When the reaction Ru(acac)2* + H2 → RuH(acac)* + Hacac on amorphous MoO3 with 4.1 OH per nm² (a model of molybdenum's native oxide), carrying the product of O-H* + Ru(acac)3 → O-Ru(acac)2* + Hacac (1.46 nm² surface unit cell, gas-phase pressure of 10 Pa) is calculated with transition-state theory on optB88-vdW//r²SCAN+rVV10 (remark: not checked against measurements; one patch of a glass that a learned potential made; the precursor's own reaction is doubtful), the log10 of the net rate per site in s⁻¹, ignoring competing reactions (150 °C) is -14.5, the log10 of the net rate per site in s⁻¹, ignoring competing reactions (250 °C) is -13.4, the log10 of the net rate per site in s⁻¹, ignoring competing reactions (350 °C) is -10.3 and the log10 of the net rate per site in s⁻¹, ignoring competing reactions (450 °C) is -8.0.
We ran transition-state theory on optB88-vdW//r²SCAN+rVV10 on the reaction MoO2Cl2 → MoOCl2* + O* at a full inhibitor layer of butanal (bound by butanal → C4H7O* + ½ H2; 3.8 per nm²) on bare Ru(0001) (1.57 nm² cell, gas at 10 Pa) (remark: not checked against measurements; a higher saddle may lie on the way; an unconfirmed saddle; the inhibitors move aside, over an unknown barrier; the product can fall back, so it assumes a further step that takes 1 s; with estimated vibrations) and found that its log10 of the net rate per site in s⁻¹, ignoring competing reactions (250 °C) is -0.4, its log10 of the net rate per site in s⁻¹, ignoring competing reactions (400 °C) is -3.1 and its log10 of the net rate per site in s⁻¹, ignoring competing reactions (550 °C) is -5.0.
We ran transition-state theory on HSE06-D3(BJ)//r²SCAN+rVV10 on the reaction N-H* + Mo(PhEt)2 → N-Mo(PhEt)(PhEt·H)* (Mo(PhEt)2 = bis(ethylbenzene)molybdenum) on a-Si2N2O with NH2, OH and NH surface densities of 1.7, 3.4 and 3.4 nm⁻² (1.18 nm² surface unit cell, gas-phase pressure of 10 Pa) (remark: r2SCAN+rVV10 missed its lab check on sticking probabilities; a lower path may exist; crowded by its periodic images; its edge-sharing tetrahedra may be unusually reactive; one patch of a glass that a learned potential made; the product can fall back, so it assumes a further step that takes 1 s; the slab has a lower form; with estimated vibrations) and found that its log10 of the net rate per site in s⁻¹, ignoring competing reactions (150 °C) is -26.2, its log10 of the net rate per site in s⁻¹, ignoring competing reactions (250 °C) is -24.0, its log10 of the net rate per site in s⁻¹, ignoring competing reactions (350 °C) is -22.6 and its log10 of the net rate per site in s⁻¹, ignoring competing reactions (450 °C) is -21.5.
We ran transition-state theory on ωB97M-V//r²SCAN+rVV10 on the reaction O-H* + Hf(NMe2)4 → O-Hf(NMe2)3* + HNMe2 (Hf(NMe2)4 = tetrakis(dimethylamido)hafnium) at a full inhibitor layer of butyltrihydroxysilane (bound by Si(nBu)(OH)3 + OH* → SiC4H11O3* + H2O; 4.2 per nm²), less one molecule per cell, on non-crystalline HfO2 with 6.7 surface OH groups per square nanometer (1.19 nm² surface unit cell, gas-phase pressure of 10 Pa) (remark: not checked against measurements; one patch of a glass that a learned potential made; the inhibitors move aside, over an unknown barrier; the reference layer relaxed to a lower form; with estimated vibrations) and found that its log10 of the net rate per site in s⁻¹, ignoring competing reactions (150 °C) is -27.6, its log10 of the net rate per site in s⁻¹, ignoring competing reactions (250 °C) is -23.4 and its log10 of the net rate per site in s⁻¹, ignoring competing reactions (350 °C) is -20.5.
When the reaction [C6H5O3P]H* + MoCl5 → [C6H5O3P]MoCl4* + HCl at a full inhibitor layer of phenylphosphonic acid (bound by PhPO3H2 → PC6H6O3* + ½ H2; 4.5 per nm²) on TiN (100), bare (1.78 nm² surface unit cell, gas-phase pressure of 10 Pa) is calculated with transition-state theory on rev-vdW-DF2//r²SCAN+rVV10 (remark: not checked against measurements; each molecule is taken to wait as the bound ion; from a constrained structure, not a true saddle; the adsorbed precursor is ionized, so this holds only at about one per cell; the final products' energy is unknown; with estimated vibrations), the log10 of the net rate per site in s⁻¹, ignoring competing reactions (250 °C) is -23.7, the log10 of the net rate per site in s⁻¹, ignoring competing reactions (400 °C) is -18.5 and the log10 of the net rate per site in s⁻¹, ignoring competing reactions (550 °C) is -15.5.
When the reaction Ru(tmm)(CO)3 → Ru(tmm)(CO)2* + CO (Ru(tmm)(CO)3 = tricarbonyl(trimethylenemethane)ruthenium) at a full inhibitor layer of aniline (bound by aniline → C6H6N* + H*; 2.7 per nm²) on clean, unfunctionalized surface of amorphous Al2O3 (1.11 nm² surface unit cell, gas-phase pressure of 10 Pa) is calculated with transition-state theory on optB88-vdW//r²SCAN+rVV10 (remark: not checked against measurements; an unconfirmed saddle; one patch of a glass that a learned potential made; with estimated vibrations), the log10 of the net rate per site in s⁻¹, ignoring competing reactions (150 °C) is -17.2, the log10 of the net rate per site in s⁻¹, ignoring competing reactions (250 °C) is -13.6 and the log10 of the net rate per site in s⁻¹, ignoring competing reactions (350 °C) is -11.3.
When the reaction [C6H5N]H* + Hf(NMe2)4 → [C6H5N]Hf(NMe2)3* + HNMe2 (Hf(NMe2)4 = tetrakis(dimethylamido)hafnium) at a full inhibitor layer of aniline (bound by aniline + OH* → C6H6N* + H2O; 3.3 per nm²), less one molecule per cell, on hydroxylated hexagonal La2O3(0001), with 10.0 OH per nm² (1.20 nm² cell, gas at 10 Pa) is calculated with transition-state theory on optB88-vdW//r²SCAN+rVV10 (remark: not checked against measurements; the slab has a lower form; the surface has many forms, and lower ones may exist; with estimated vibrations), the log10 of the net rate per site in s⁻¹, ignoring competing reactions (150 °C) is -5.7, the log10 of the net rate per site in s⁻¹, ignoring competing reactions (250 °C) is -5.6 and the log10 of the net rate per site in s⁻¹, ignoring competing reactions (350 °C) is -5.8.
When the reaction Ge-H* + MoOCl4 → Ge-(MoOCl4·H)* on Si0.5Ge0.5(100), with OH on each dimer's Si and H on its Ge, on alternate sides of the row (1.22 nm² cell, gas at 10 Pa) is calculated with transition-state theory on optB88-vdW//r²SCAN+rVV10 (remark: r2SCAN+rVV10 missed its lab check on sticking probabilities; an electron probably moves on adsorption; one random arrangement of the alloy; the product can fall back, so it assumes a further step that takes 1 s; with estimated vibrations), the log10 of the net rate per site in s⁻¹, ignoring competing reactions (150 °C) is -12.9, the log10 of the net rate per site in s⁻¹, ignoring competing reactions (250 °C) is -10.7, the log10 of the net rate per site in s⁻¹, ignoring competing reactions (350 °C) is -9.2 and the log10 of the net rate per site in s⁻¹, ignoring competing reactions (450 °C) is -8.8.
When the reaction Hf(OiPr)4 → HfC12H28O4(H)* (in which the surface's Si-H bond parts, with what it took from the surface in brackets; Hf(OiPr)4 = tetraisopropoxohafnium) on Si(100)-(2×1) with two H per dimer, one on each dimer atom (2.36 nm² surface unit cell, gas-phase pressure of 10 Pa) is calculated with transition-state theory on ωB97M-V//r²SCAN+rVV10 (remark: r2SCAN+rVV10 missed its lab check on sticking probabilities; other bonds change too; the product can fall back, so it assumes a further step that takes 1 s; with estimated vibrations), the log10 of the net rate per site in s⁻¹, ignoring competing reactions (150 °C) is -8.5, the log10 of the net rate per site in s⁻¹, ignoring competing reactions (250 °C) is -10.1, the log10 of the net rate per site in s⁻¹, ignoring competing reactions (350 °C) is -11.2 and the log10 of the net rate per site in s⁻¹, ignoring competing reactions (450 °C) is -11.9.
We ran transition-state theory on HSE06-D3(BJ)//r²SCAN+rVV10 on the reaction Ru(EtCp)* + H2 → RuH(EtCp)* + H* (with that H on an atom that held the fragment) on β-Si3N4(0001) with 6.0 OH and 6.0 NH per nm², carrying the product of O-H* + Ru(EtCp)(NC4H4) → O-Ru(EtCp)* + pyrrole (1.50 nm² cell, gas at 10 Pa) (remark: not checked against measurements; the product can fall back, so it assumes a further step that takes 1 s; the slab has a lower form) and found that its log10 of the net rate per site in s⁻¹, ignoring competing reactions (150 °C) is -9.7, its log10 of the net rate per site in s⁻¹, ignoring competing reactions (250 °C) is -10.0, its log10 of the net rate per site in s⁻¹, ignoring competing reactions (350 °C) is -10.2 and its log10 of the net rate per site in s⁻¹, ignoring competing reactions (450 °C) is -10.3.
We ran transition-state theory on optB88-vdW//r²SCAN+rVV10 on the reaction Ru(tmm)(CO)3 → Ru(tmm)(CO)2* + CO* (Ru(tmm)(CO)3 = tricarbonyl(trimethylenemethane)ruthenium) at a full inhibitor layer of 1,3-diisopropylimidazol-2-ylidene (bound by IiPr → IiPr*; 1.3 per nm²), less one molecule per cell, on clean (111) facet of Cu (1.48 nm² surface unit cell, gas-phase pressure of 10 Pa) (remark: not checked against measurements; the product can fall back, so it assumes a further step that takes 1 s; with estimated vibrations) and found that its log10 of the net rate per site in s⁻¹, ignoring competing reactions (150 °C) is 2.1, its log10 of the net rate per site in s⁻¹, ignoring competing reactions (250 °C) is -0.7 and its log10 of the net rate per site in s⁻¹, ignoring competing reactions (350 °C) is -2.7.
We ran transition-state theory on r²SCAN+rVV10 on the reaction MoCl5 → MoCl4* + Cl* at a full inhibitor layer of aniline (bound by aniline → C6H6N* + ½ H2; 2.4 per nm²) on clean (110) facet of Ta (1.23 nm² surface unit cell, gas-phase pressure of 10 Pa) (remark: not checked against measurements; a product has no bond to the surface, and might desorb; the adsorbed precursor is ionized, so this holds only at about one per cell; the product can fall back, so it assumes a further step that takes 1 s; with estimated vibrations) and found that its log10 of the net rate per site in s⁻¹, ignoring competing reactions (250 °C) is 4.1, its log10 of the net rate per site in s⁻¹, ignoring competing reactions (400 °C) is 3.9 and its log10 of the net rate per site in s⁻¹, ignoring competing reactions (550 °C) is 0.9.
We ran transition-state theory on HSE06-D3(BJ)//r²SCAN+rVV10 on the reaction O-H* + NiCp2 → O-Ni(C5H5)* + CpH (NiCp2 = bis(cyclopentadienyl)nickel) at a full inhibitor layer of (dimethylamino)trimethylsilane (bound by SiMe3(NMe2) + H* → SiC3H9* + C2H7N; 2.8 per nm²), less one molecule per cell, on amorphous SiO2 with 4.1 OH per nm² (1.45 nm² cell, gas at 10 Pa) (remark: not checked against measurements; one patch of a glass that a learned potential made; the slab has a lower form; with estimated vibrations) and found that its log10 of the net rate per site in s⁻¹, ignoring competing reactions (150 °C) is -8.3, its log10 of the net rate per site in s⁻¹, ignoring competing reactions (250 °C) is -6.8 and its log10 of the net rate per site in s⁻¹, ignoring competing reactions (350 °C) is -5.8.
We ran transition-state theory on rev-vdW-DF2//r²SCAN+rVV10 on the reaction [C4H9O3P]H* + HfCl4 → [C4H9O3P]HfCl3* + HCl at a full inhibitor layer of butylphosphonic acid (bound by BuPO3H2 + OH* → PC4H10O3* + H2O; 1.4 per nm²) on model native oxide of W: a-WO3, 4.1 OH nm⁻² (1.46 nm² surface unit cell, gas-phase pressure of 10 Pa) (remark: not checked against measurements; an unconfirmed saddle; one patch of a glass that a learned potential made; with estimated vibrations) and found that its log10 of the net rate per site in s⁻¹, ignoring competing reactions (150 °C) is 4.1, its log10 of the net rate per site in s⁻¹, ignoring competing reactions (250 °C) is 4.0 and its log10 of the net rate per site in s⁻¹, ignoring competing reactions (350 °C) is 3.7.
We ran transition-state theory on rev-vdW-DF2//r²SCAN+rVV10 on the reaction [C5H7O2]* + Ru(tmm)(CO)3 → [C5H7O2]Ru(tmm)(CO)2* + CO (Ru(tmm)(CO)3 = tricarbonyl(trimethylenemethane)ruthenium) at a full inhibitor layer of acetylacetone (enol) (bound by Hacac → C5H7O2* + ½ H2; 3.3 per nm²), less one molecule per cell, on bare Mo(110) (1.54 nm² cell, gas at 10 Pa) (remark: not checked against measurements; from a constrained structure, not a true saddle; the constraint may raise the top; with estimated vibrations) and found that its log10 of the net rate per site in s⁻¹, ignoring competing reactions (150 °C) is -11.4, its log10 of the net rate per site in s⁻¹, ignoring competing reactions (250 °C) is -9.8 and its log10 of the net rate per site in s⁻¹, ignoring competing reactions (350 °C) is -8.6.
We ran transition-state theory on rev-vdW-DF2//r²SCAN+rVV10 on the reaction [C4H9O3P]H* + MoCl5 → [C4H9O3P]MoCl4* + HCl at a full inhibitor layer of butylphosphonic acid (bound by BuPO3H2 → PC4H10O3* + ½ H2; 5.2 per nm²) on bare c-TaN(100) (distorted) (1.54 nm² surface unit cell, gas-phase pressure of 10 Pa) (remark: not checked against measurements; each molecule is taken to wait as the bound ion; its electronic state is in doubt; the adsorbed precursor is ionized, so this holds only at about one per cell; the ideal slab's distortion is peculiar to this cell; with estimated vibrations) and found that its log10 of the net rate per site in s⁻¹, ignoring competing reactions (250 °C) is -18.3, its log10 of the net rate per site in s⁻¹, ignoring competing reactions (400 °C) is -13.9 and its log10 of the net rate per site in s⁻¹, ignoring competing reactions (550 °C) is -11.8.